Simulation summary

HSE06 on r2SCAN geometries predicts that a Ga atom (bonded to 4 O at 1.77 to 1.87 Å) in amorphous InGaO_x (In/Ga = 1/2) (defect-free quenched configuration #7) (remark: such values missed their lab check; a learned potential made the glass; the sign means little, as η is near 1) has a C_Q(⁷¹Ga) of -20.4 MHz.
LAK on r2SCAN geometries gives a Ga atom (bonded to 5 O; 3.69 Å from the defect) at an O vacancy holding one H (charge +1; as H on metal; the missing O was bonded to 3 Ga; nearest metals Ga at 1.9 Å, Ga at 2.0 Å, Ga at 2.3 Å, Ga at 3.4 Å and Ga at 3.4 Å) in amorphous GaZnO_x (Ga/Zn = 5/1) (remark: such values missed their lab check; a learned potential made the glass) a C_Q(⁷¹Ga) of 16.0 MHz.
HSE06 on r2SCAN geometries predicts that a Ga atom (bonded to 4 O; 3.59 Å from the defect) at interstitial H (charge -1; as a hydroxyl; nearest metals Ga at 2.4 Å, Zn at 2.7 Å, Ga at 2.7 Å, Ga at 3.0 Å and Zn at 3.1 Å) in amorphous Ga-Zn oxide (Ga:Zn = 2:1) (remark: such values missed their lab check; a learned potential made the glass; metals trap two of the electrons) has a C_Q(⁷¹Ga) of 12.0 MHz.
r²SCAN gives a Ga atom (bonded to 4 O at 1.83 to 1.93 Å) in amorphous In-Ga oxide (In:Ga = 2:1) (defect-free, quenched sample 4) (remark: such values missed their lab check; a learned potential made the glass) a C_Q(⁷¹Ga) of 23.0 MHz and an asymmetry parameter η of the electric field gradient tensor of 0.53.
LAK on r2SCAN geometries gives a Ga atom (bonded to 4 O; 3.66 Å from the defect) at an O vacancy holding two H (charge 0; as two H on metals; the missing O was bonded to 3 Ga; nearest metals Ga at 1.7 Å, Ga at 2.1 Å, Ga at 2.9 Å, Ga at 3.2 Å and Ga at 3.5 Å) in amorphous Ga2O3 (remark: such values missed their lab check; a learned potential made the glass) a C_Q(⁷¹Ga) of -24.1 MHz.
HSE06 on r2SCAN geometries predicts that a Ga atom (bonded to 4 O; 3.04 Å from the defect) at interstitial H (charge -1; as H on metal; nearest metals Zn at 1.6 Å, Zn at 1.7 Å, Ga at 2.5 Å, Zn at 2.5 Å and Ga at 3.0 Å) in amorphous oxide with a metal composition of In:Ga:Zn = 2:1:3 (remark: such values missed their lab check; a learned potential made the glass; usually not the lowest form at this charge) has a C_Q(⁷¹Ga) of 20.4 MHz.
HSE06 on r2SCAN geometries predicts that a Ga atom (bonded to 4 O; 3.44 Å from the defect) at an O vacancy (charge 0; the missing O was bonded to 1 Ga and 2 Zn; nearest metals Zn at 1.4 Å, Ga at 1.7 Å, Zn at 1.9 Å, Ga at 3.1 Å and Ga at 3.4 Å) in amorphous GaZnO_x (Ga/Zn = 1/1) (remark: such values missed their lab check; a learned potential made the glass) has a C_Q(⁷¹Ga) of 9.4 MHz.
r²SCAN gives a Ga atom (bonded to 4 O at 1.83 to 1.89 Å) in amorphous oxide with a metal composition of In:Ga:Zn = 3:2:1 (defect-free quenched configuration #3) (remark: such values missed their lab check; a learned potential made the glass) a C_Q(⁷¹Ga) of -16.8 MHz and an asymmetry parameter η of the electric field gradient tensor of 0.83.
r²SCAN gives a Ga atom (bonded to 4 O at 1.81 to 1.85 Å) in amorphous oxide with a metal composition of In:Ga:Zn = 1:2:1 (defect-free quenched configuration #7) (remark: such values missed their lab check; a learned potential made the glass) a C_Q(⁷¹Ga) of -18.2 MHz and an asymmetry parameter η of the electric field gradient tensor of 0.71.
HSE06 on r2SCAN geometries gives a Ga atom (bonded to 5 O at 1.86 to 2.33 Å) in amorphous oxide with a metal composition of In:Ga:Zn = 2:1:2 (defect-free quenched configuration #5) (remark: such values missed their lab check; a learned potential made the glass; the sign means little, as η is near 1) a C_Q(⁷¹Ga) of 16.1 MHz.
r²SCAN predicts that a Ga atom (bonded to 6 O at 1.90 to 2.17 Å) in amorphous oxide with a metal composition of In:Ga:Zn = 3:1:1 (defect-free quenched configuration #5) (remark: such values missed their lab check; a learned potential made the glass) has a C_Q(⁷¹Ga) of 7.2 MHz and an asymmetry parameter η of the electric field gradient tensor of 0.84.
LAK on r2SCAN geometries gives a Ga atom (bonded to 5 O; 3.71 Å from the defect) at an O vacancy (charge 0; the missing O was bonded to 3 Ga; nearest metals Ga at 1.4 Å, Ga at 1.7 Å, Ga at 2.0 Å, Ga at 3.3 Å and Ga at 3.7 Å) in amorphous oxide with a metal composition of In:Ga:Zn = 1:4:1 (remark: such values missed their lab check; a learned potential made the glass; includes a lasting rearrangement of the glass) a C_Q(⁷¹Ga) of -18.1 MHz.
r²SCAN predicts that a Ga atom (bonded to 4 O at 1.90 to 1.99 Å) in amorphous oxide with a metal composition of In:Ga:Zn = 1:3:2 (defect-free quenched configuration #6) (remark: such values missed their lab check; a learned potential made the glass) has a C_Q(⁷¹Ga) of 22.7 MHz and an asymmetry parameter η of the electric field gradient tensor of 0.77.
HSE06 on r2SCAN geometries gives a Ga atom (bonded to 5 O at 1.88 to 2.30 Å) in amorphous In-Ga oxide (In:Ga = 1:5) (defect-free, quenched sample 4) (remark: such values missed their lab check; a learned potential made the glass) a C_Q(⁷¹Ga) of -23.0 MHz.
HSE06 on r2SCAN geometries gives a Ga atom (bonded to 5 O at 1.88 to 1.98 Å) in amorphous InGaO_x (In/Ga = 1/1) (defect-free quenched configuration #7) (remark: such values missed their lab check; a learned potential made the glass) a C_Q(⁷¹Ga) of 8.7 MHz.
r²SCAN gives a Ga atom (bonded to 5 O; 2.31 Å from the defect) at interstitial H (charge +1; as a hydroxyl; nearest metals Ga at 2.3 Å, Ga at 2.6 Å, In at 2.6 Å, In at 3.0 Å and Ga at 3.0 Å) in amorphous oxide with a metal composition of In:Ga:Zn = 2:3:1 (remark: such values missed their lab check; a learned potential made the glass) a C_Q(⁷¹Ga) of 11.6 MHz and an asymmetry parameter η of the electric field gradient tensor of 0.74.
HSE06 on r2SCAN geometries predicts that a Ga atom (bonded to 5 O at 1.86 to 2.01 Å) in amorphous Ga-Zn oxide (Ga:Zn = 1:5) (defect-free, quenched sample 6) (remark: such values missed their lab check; a learned potential made the glass) has a C_Q(⁷¹Ga) of 4.0 MHz.
r²SCAN predicts that a Ga atom (bonded to 5 O; 3.10 Å from the defect) at an O vacancy (charge 0; the missing O was bonded to 3 Ga and 1 Zn; nearest metals Ga at 1.6 Å, Ga at 1.7 Å, Ga at 2.1 Å, Zn at 2.4 Å and Ga at 3.1 Å) in amorphous Ga-Zn oxide (Ga:Zn = 1:2) (remark: such values missed their lab check; a learned potential made the glass; the sign means little, as η is near 1) has a C_Q(⁷¹Ga) of -11.2 MHz and an asymmetry parameter η of the electric field gradient tensor of 0.90.
r²SCAN gives a Ga atom (bonded to 4 O; 3.77 Å from the defect) at an O vacancy (charge +2; the missing O was bonded to 1 Ga and 3 Zn; nearest metals Ga at 2.0 Å, Zn at 2.1 Å, Zn at 2.7 Å, Zn at 2.8 Å and Ga at 3.4 Å) in amorphous oxide with a metal composition of In:Ga:Zn = 1:3:6 (remark: such values missed their lab check; a learned potential made the glass; the sign means little, as η is near 1) a C_Q(⁷¹Ga) of -12.8 MHz and an asymmetry parameter η of the electric field gradient tensor of 0.99.
LAK on r2SCAN geometries gives a Ga atom (bonded to 4 O; 3.34 Å from the defect) at an O vacancy (charge +2; the missing O was bonded to 4 Zn; nearest metals Zn at 2.2 Å, Zn at 2.5 Å, Zn at 2.6 Å, Ga at 3.3 Å and Ga at 3.6 Å) in amorphous oxide with a metal composition of In:Ga:Zn = 1:1:2 (remark: such values missed their lab check; a learned potential made the glass) a C_Q(⁷¹Ga) of 18.6 MHz.
HSE06 on r2SCAN geometries predicts that a Ga atom (with a share of the trapped electrons; neighbours O at 1.94, 2.04 and 2.04 Å; H at 1.73 Å; nearest metal In at 2.66 Å; 1.53 Å from the defect) at an O vacancy holding one H (charge -1; as H on metal; the missing O was bonded to 1 In, 1 Ga and 1 Zn; nearest metals Ga at 1.5 Å, In at 1.9 Å, Zn at 2.4 Å, Ga at 3.4 Å and Ga at 3.6 Å) in amorphous oxide with a metal composition of In:Ga:Zn = 2:1:1 (remark: such values missed their lab check; a learned potential made the glass; it may ionize in a larger cell; metals trap two of the electrons, and in HSE06 such forms are almost never as stable as charge +1) has a C_Q(⁷¹Ga) of 15.4 MHz and an asymmetry parameter η of the electric field gradient tensor of 0.74.
r²SCAN predicts that a Ga atom (bonded to 5 O; to 4 O without the defect; 3.21 Å from the defect) at an O vacancy (charge +2; the missing O was bonded to 1 In and 2 Ga; nearest metals Ga at 2.0 Å, In at 2.6 Å, Zn at 2.8 Å, Ga at 2.8 Å and Ga at 3.2 Å) in amorphous InGaZnO4 of low density (5.24 g/cm³) (remark: such values missed their lab check; a learned potential made the glass; includes a lasting rearrangement of the glass) has a C_Q(⁷¹Ga) of -13.8 MHz and an asymmetry parameter η of the electric field gradient tensor of 0.31.
HSE06 on r2SCAN geometries gives a Ga atom (bonded to 4 O; 2.68 Å from the defect) at interstitial H (charge -1; as a hydroxyl; nearest metals In at 2.6 Å, In at 2.6 Å, In at 2.6 Å, Ga at 2.7 Å and Zn at 2.9 Å) in amorphous oxide with a metal composition of In:Ga:Zn = 5:1:6 (remark: such values missed their lab check; a learned potential made the glass; it may ionize in a larger cell; metals trap two of the electrons, and in HSE06 such forms are almost never as stable as charge +1; includes a lasting rearrangement of the glass) a C_Q(⁷¹Ga) of 20.9 MHz.